Calculated properties

SrLa2Ga3 in P4/mmm by AM05 => E_f -0.5 eV per atom
AlIrZn2 in I-4m2 by r2SCAN meta-GGA => E_f -0.4 eV per atom
Fr6Te2SeS in P3 by r²SCAN+SOC => E_f -1.1 eV per atom
Zr3NiAuCuAl3 in P-6 by HSE06 hybrid DFT (remark: doubtful: it includes the strain energy of another functional's geometry) => E_f -0.6 eV per atom
Zr2TiSn in P4/mmm by SevenNet-l3i5 (machine-learned potential) => E_f -0.3 eV per atom
indium gallium aluminum antimonide (In2Ga2AlSb5) in R3m by r²SCAN+D3(BJ)+SOC => E_f -0.2 eV per atom
lanthanum tungsten oxide (LaWO4) in Cmmm by r2SCAN meta-GGA => E_f -2.7 eV per atom
cadmium zinc selenide (Cd2ZnSe3) in Cmc2_1 by r²SCAN+rVV10 (remark: doubtful: it includes the strain energy of another functional's geometry) => E_f -0.7 eV per atom